DFT results

BiInS3 in No. 62 was studied in r2SCAN with spin–orbit coupling, where its undoped Seebeck coefficient α at 900 K (scattering rate ∝ DOS) equals -779 uV/K. In4AsP3 in No. 38 was studied in HSE06 with spin–orbit coupling, where its undoped Seebeck coefficient α at 600 K (scattering rate ∝ DOS) equals -876 uV/K and its undoped Seebeck coefficient α at 900 K (scattering rate ∝ DOS) equals -575 uV/K. TaMnCoAl in No. 216 was studied in HSE06 with spin–orbit coupling, where its undoped Seebeck coefficient α at 900 K (scattering rate ∝ DOS) equals 683 uV/K. As2Se3 in No. 2 was studied in r2SCAN with spin–orbit coupling, where its undoped Seebeck coefficient α at 900 K (scattering rate ∝ DOS) equals -100 uV/K. AgInP2Se6 in P-31c was studied in r2SCAN with spin–orbit coupling (remark: The undoped crystal's own electrons and holes change the coefficient by 10 μV/K or more up to 10¹⁹ per cm³ at 900 K, and the second set's often at heavier doping and lower temperature too. Those values hang on the gap, and on giving electrons and holes the same relaxation time. r2SCAN usually makes a gap too narrow. HSE06 gives these bands a gap of 1.42 eV), where its undoped Seebeck coefficient α at 600 K (scattering rate ∝ DOS) equals -742 uV/K and its undoped Seebeck coefficient α at 900 K (scattering rate ∝ DOS) equals -478 uV/K. chalcopyrite InAlAs2 was studied in HSE06 with spin–orbit coupling, where its undoped Seebeck coefficient α at 900 K (scattering rate ∝ DOS) equals -874 uV/K. In2SiS3 in No. 2 was studied in HSE06 with spin–orbit coupling, where its undoped Seebeck coefficient α at 600 K (scattering rate ∝ DOS) equals 347 uV/K and its undoped Seebeck coefficient α at 900 K (scattering rate ∝ DOS) equals 293 uV/K. Within r2SCAN with spin–orbit coupling, AgAs2 in P21/c (remark: The undoped crystal's own electrons and holes change the coefficient by 10 μV/K or more up to 10¹⁸ per cm³ at 600 K and up to 10¹⁹ at 900 K, and the second set's often at heavier doping and lower temperature too. Those values, of which some even have their sign reversed, hang on the gap, and on giving electrons and holes the same relaxation time. r2SCAN usually makes a gap too narrow. HSE06 gives these bands a gap of 0.95 eV) is found to have an undoped Seebeck coefficient α at 300 K (scattering rate ∝ DOS) of -159 uV/K, an undoped Seebeck coefficient α at 600 K (scattering rate ∝ DOS) of -94 uV/K and an undoped Seebeck coefficient α at 900 K (scattering rate ∝ DOS) of -92 uV/K.